Calculations on inward Cl transport at the δ-Ni2Si(100) surface terminated by Ni (axes b < a < c, 1.9 Cl atoms/nm², from its most stable site on the surface to that 2.15 to 4.3 Å deep) with RPBE on rescaled rev-vdW-DF2 geometries (remark: not checked against measurements; a whole plane shifted sideways, so it may depend on the slab's size; the saddle leads to a state with a displaced host atom) yield an overall activation barrier Ea (not ZPE-corrected) of 7.37 eV.
Calculations on the etch step (*O)SiF3 + HF(g) + NH3(g) → *OH + NH3(g) + SiF4(g) (HF breaking the last Si-O back bond, with NH3 as the proton's relay; once the site has reacted with 1 HF) on amorphous SiO2 with 4.1 OH per nm² (at a site where one Si atom starts bonded to F at 1.56, F at 1.57, F at 1.57, O at 1.59 Å, 1.45 nm² cell) with RPBE//r2SCAN+rVV10 (remark: r2SCAN+rVV10 missed its lab check on barriers; a barrierless path may exist; a better way to the gas may need less; a higher saddle may lie on the way; one patch of a glass that a learned potential made; one site of one small amorphous model; the saddle covers only a later part of the step; the surface is metastable, as it has a lower form) yield an effective barrier including desorption, defined as the largest rise from any state to a later state of 0.65 eV.
Calculations on O diffusion toward the bulk at the Pd(111) surface (the most weakly bound atom of an adsorbed layer of 10.1 O atoms/nm² (6 per cell), with the others left on the surface, from its most stable site on the surface to that up to 2.15 Å deep) with r2SCAN+rVV10 on rescaled rev-vdW-DF2 geometries (remark: not checked against measurements; the highest saddle may be that of a move along the surface; the saddle leads to a state with another adatom moved) yield an overall activation barrier Ea (not ZPE-corrected) of 0.79 eV.
Calculations on the ligand transfer F* + HI → I* + HF, which hands I to a top Al atom (originally bonded to 2 O and 2 F) on fluorinated α-Al2O3(0001), with 10.2 F per nm² (1.37 nm² cell) with ωB97M-V//r2SCAN+rVV10 (remark: r2SCAN+rVV10 missed its lab check on barriers; a lower path may exist; a more strongly bound state lies off this path; the starting site has a lower form) yield an effective barrier including desorption, defined as the largest rise from any state to a later state of 0.58 eV.
Calculations on the reaction NH2(g) + H* → NH3(g) (abstraction by a radical) at a surface In atom on H-covered InN(0001) (H on three top atoms in four, 1.30 nm² cell) with rev-vdW-DF2//r2SCAN+rVV10 (remark: r2SCAN+rVV10 missed its lab check on barriers; its electronic state is in doubt; no saddle was found) yield an energetic span of the reaction path, desorption included (largest rise from any state to a later one) of 1.32 eV.
Calculations on inward diffusive transport of S at the mixed Si–Ti termination of TiSi(210) (axes b < c < a, 1.0 S atoms/nm², from its most stable site on the surface to that up to 2.15 Å deep) with rev-vdW-DF2 (remark: not checked against measurements; the saddle leads to a state with a displaced host atom) yield an overall activation barrier Ea (not ZPE-corrected) of 3.78 eV, a zero-point energy correction to the barrier of 0 eV and a pre-exponential factor at 300 °C of 2.6e+12 s⁻¹.
With RPBE//r2SCAN+rVV10, we obtain for the etch step *Ru + *OH + HCl(g) → *Ru-Cl + H2O(g) (HCl turning OH into H2O; once the site has reacted with 1 HCl) on clean RuO2(110) (1.18 nm² cell) (remark: not checked against measurements; a better way to the gas may need less; its electronic state is in doubt; no saddle was found; r2SCAN+rVV10's magnetism here may be an artefact) an effective barrier including desorption, defined as the largest rise from any state to a later state of 1.44 eV.
With r2SCAN+rVV10, we obtain for the ligand transfer F* + AlCl(CH3)2 → CH3* + AlFCl(CH3), which hands CH3 to a top Hf atom (originally bonded to 5 F and 1 O) on amorphous HfO2 with 6.7 F per nm² (1.19 nm² cell) (remark: this method missed its lab check on barriers; a more strongly bound state lies off this path; one patch of a glass that a learned potential made; the barrier may be largely the molecule's release from another site; the surface is metastable, as it has a lower form) an effective barrier including desorption, defined as the largest rise from any state to a later state of 2.31 eV.
With RPBE on rescaled rev-vdW-DF2 geometries, we obtain for F in-diffusion at Si-terminated IrSi(011) (axes b < a < c, the most weakly bound atom of an adsorbed layer of 5.1 F atoms/nm² (4 per cell), with the others left on the surface, from its most stable site on the surface to that up to 2.15 Å deep) (remark: not checked against measurements; a lower route may have been missed) an overall activation barrier Ea (not ZPE-corrected) of 5.56 eV.
Calculations on the etch step (*Ge)3GeH + F(g) → (*Ge)3Ge• + HF(g) (F• taking H) on Ge(111), with one H on each top Ge atom (1.25 nm² cell) with rev-vdW-DF2//r2SCAN+rVV10 (remark: r2SCAN+rVV10 missed its lab check on barriers; a lower path may exist; a state is metallic, and so sensitive to the k-mesh; no saddle was found; semilocal DFT tends to lower or remove radicals' barriers) yield an overall reaction barrier, taken as the greatest climb from any state to a later one on the energy profile including desorption of 0.32 eV.
Calculations on the ligand transfer F* + BBr3 → Br* + BFBr2, which hands Br to a top Hf atom (originally bonded to 6 F) on amorphous form of HfF4 (1.39 nm² cell) with r2SCAN+rVV10 (remark: this method missed its lab check on barriers; a more strongly bound state lies off this path; one site of one small amorphous model) yield an effective barrier including desorption, defined as the largest rise from any state to a later state of 0.30 eV.
With HSE06-D3(BJ)//r2SCAN+rVV10, we obtain for the reaction O-Ti(OiPr)3* → O-TiH(OiPr)2* + Me2C=O (β-hydride elimination; following O-H* + Ti(OiPr)4 → O-Ti(OiPr)3* + iPrOH; the grafted Ti is bonded to one O and one OH of the surface) on anatase TiO2(001) with a terminal hydroxyl coverage of 4.7 OH/nm² (1.28 nm² cell) (remark: not checked against measurements; the path ends above the lowest product, and the step's own rise may be far lower; the saddle may be that of another motion) an energetic span of the reaction path, desorption included (largest rise from any state to a later one) of 2.63 eV.